crystal & symmetry & method & result \\
\hline
Ce2O(PO4)2 & No. 64 & r²SCAN & per-atom electron population of the occupied Ce(5d) states 1.3; centroid of the occupied Ce 5d PDOS (E_VBM = 0) -2.99 eV; per-atom electron population of the occupied Ce(4f) states 0.9; centroid of the occupied Ce 4f PDOS (E_VBM = 0) -1.28 eV; per-atom electron population of the occupied P(3p) states 1.0; centroid of the occupied P 3p PDOS (E_VBM = 0) -4.68 eV \\
PtAg3 & No. 166 & r²SCAN & per-atom electron population of the occupied Pt(5d) states 9.1; Pt 5d-band center vs. EF (occupied states) -2.76 eV; per-atom electron population of the occupied Ag(4d) states 9.9; Ag 4d-band center vs. EF (occupied states) -4.76 eV \\
Co2CrIn & No. 225 & r²SCAN & per-atom electron population of the occupied Co(3d) states 7.9; Co 3d-band center vs. EF (occupied states) -1.83 eV; per-atom electron population of the occupied Cr(3d) states 5.1; Cr 3d-band center vs. EF (occupied states) -1.66 eV; per-atom electron population of the occupied In(5s) states 1.2; In 5s-band center vs. EF (occupied states) -6.66 eV \\
KPa(PO4)2 & No. 147 & r²SCAN & per-atom electron population of the occupied P(3p) states 1.0; centroid of the occupied P 3p PDOS (E_VBM = 0) -4.70 eV; per-atom electron population of the occupied O(2p) states 4.8; centroid of the occupied O 2p PDOS (E_VBM = 0) -2.60 eV \\
KZn(BH4)3 & No. 146 & r²SCAN & per-atom electron population of the occupied K(3p) states 6.0; centroid of the occupied K 3p PDOS (E_VBM = 0) -11.31 eV; per-atom electron population of the occupied Zn(3d) states 10; centroid of the occupied Zn 3d PDOS (E_VBM = 0) -4.58 eV; per-atom electron population of the occupied B(2p) states 2.9; centroid of the occupied B 2p PDOS (E_VBM = 0) -1.09 eV \\
La2Au3InAl4 & No. 115 & r²SCAN & per-atom electron population of the occupied La(5d) states 2.2; La 5d-band center vs. EF (occupied states) -2.16 eV; per-atom electron population of the occupied La(4f) states 0.1; La 4f-band center vs. EF (occupied states) -1.78 eV; per-atom electron population of the occupied Au(5d) states 9.5; Au 5d-band center vs. EF (occupied states) -5.41 eV \\
ZrInSb & No. 129 & r2SCAN+rVV10 & per-atom electron population of the occupied Zr(4d) states 3.2; Zr 4d-band center vs. EF (occupied states) -1.90 eV; per-atom electron population of the occupied In(5s) states 1.4; In 5s-band center vs. EF (occupied states) -4.58 eV; per-atom electron population of the occupied In(5p) states 1.7; per-atom electron population of the occupied Sb(5s) states 1.5 \\
BaMgZnGa & No. 160 & r²SCAN & per-atom electron population of the occupied Ga(4p) states 3.5; Ga 4p-band center vs. EF (occupied states) -1.85 eV \\